Computed values

compound; system; functional; remark; ΔEa,app (covered − clean), with gas-phase reference states [eV]
splitting of surface-bound Ta(CH3)3Cl2 into adsorbed Ta(CH3)3Cl and one chlorine adatom on the aluminum-terminated (110) face of Al3Ta precovered with 17.9 tantalum atoms per square nanometer; 1.4 nm² cell; rev-vdW-DF2; "this method missed its lab check on clean surfaces' barriers; it binds differently on the clean surface"; -4.98
reaction Ru(C6H6)(chd)* → Ru(chd)* + C6H6* on Al-terminated RuAl(100) precovered with 16.1 H per nm²; 1.61 nm² cell, chd: 1,3-cyclohexadiene; r2SCAN+rVV10//rev-vdW-DF2; "the same calculation in rev-vdW-DF2 missed its lab check on clean surfaces' barriers; DFT didn't follow the whole path; it binds differently on the clean surface; the clean surface's value is doubtful"; -1.81